Computed values

formula  symmetry  case  functional  result
MoWGe2Si2  #99  (2+2) SL  LDA  DOS within ~0.4 eV of EF 0.171 states/eV per atom
Pb2CSi  R3m  -  PBEsol  average volume per atom 23.8 Å³ per atom